Computed values

With HSE06 on r²SCAN geometries (VASP), we obtain for As_C at the ISF on the (111) plane in C (space group Fd-3m) (defect charge 0, associated carrier present (high-doping regime), vs. its site in the bulk) (remark: not checked against measurements; the cell has little or no gap) a site energy ΔE in a hexagonal (ABA) stacking environment, 0.3 Å from the central plane of the planar defect of -0.241 eV and a site energy ΔE in a hexagonal (ABA) stacking environment, 1.8 Å from the central plane of the planar defect of -0.105 eV.
With r²SCAN (VASP), we obtain for copper interstitial at a coherent twin boundary (CTB) lying on (111) in GaP (space group F-43m) (rotation-related twin domains, q = +1, E − E_bulk, with E_bulk at its most stable bulk site on the polar boundary's lower-energy side) (remark: not checked against measurements; uncertain by about 0.005 eV from the potential step across the fault) a segregation energy at a site with 3 phosphorus and 3 gallium neighbours, 0.0 Å from the fault centre of 0.158 eV, an E_site (1.2 Å from the fault midplane toward the cation face, neighbors: 3 P + 3 Ga) of 0.058 eV, an E_site (2.8 Å from the fault midplane toward the cation face, neighbors: 4 Ga + 6 P) of 0.464 eV, a site energy at 2.8 Å from the fault center toward the anion face, next to 4 P of -0.017 eV, a defect site energy at a distance of 3.6 Å from the central plane of the fault in the cation-face direction (coordination: 4 P) of -0.013 eV and a site energy E_site for a position adjacent to 4 Ga and 6 P, offset 3.6 Å from the middle of the fault toward the anion-polar face of 0.471 eV.